Computed values

Q: What does DFT-HSE06 give for an O-site vacancy near the SiO2 (nitrided)/SiC (4H, polar faces) interface (nitrided SiO2/4H-SiC(000-1) interface 2 (C face), 4.3 Å into the a-SiO2, site coordinated by 2 Si) (remark: one site in one model; shallow levels aren't counted)?
A: The equilibrium charge state for E_F = E_VBM of 4H-SiC is 2 e and the thermodynamically stable charge state with the Fermi level at the 4H-SiC CBM is 0.00 e.